Computed values

* Sn4Ge6S2TeSe7 (space group Pm): r²SCAN (remark: doubtful: it includes the strain energy of another functional's geometry) energy of formation -0.2 eV/atom
* orthorhombic Mg3Ta2TiOs6 intermetallic (space group Cmmm): r²SCAN energy of formation -0.2 eV/atom
* hexagonal Pd2Ag7 intermetallic (space group P-62m): vdW-DF3-opt1 (remark: doubtful: it includes the strain energy of another functional's geometry) energy of formation 0.0 eV/atom
* monoclinic hafnium selenide (Hf3Se4) (space group C2/m): GGA-PBEsol energy of formation -1.2 eV/atom
* tetragonal SnGePb6 (space group P-42m): WC (remark: doubtful: it includes the strain energy of another functional's geometry) energy of formation 0.3 eV/atom
* rhombohedral lithium antimony hexafluoride (LiSbF6) (space group R-3): PBEsol+D3(BJ) (remark: doubtful: it includes the strain energy of another functional's geometry) energy of formation -2.6 eV/atom
* rhombohedral LaAlB2O6 (space group R-3): r2SCAN+D4 energy of formation -3.2 eV/atom
* InGa2N2As (space group P3m1): r²SCAN energy of formation -0.2 eV/atom
* rhombohedral magnesium zinc oxide (Mg4Zn3O7) (space group R3m): DFT-LDA (remark: doubtful: it includes the strain energy of another functional's geometry) energy of formation -2.6 eV/atom
* orthorhombic palladium silicide (Pd4Si) (space group Fdd2): r²SCAN energy of formation -0.4 eV/atom
* cubic V2W intermetallic (space group Fd-3m): HSE energy of formation -0.1 eV/atom
* hexagonal scandium ruthenium phosphide (Sc6RuP2) (space group P-62m): DFT-LDA (remark: doubtful: it includes the strain energy of another functional's geometry) energy of formation -0.9 eV/atom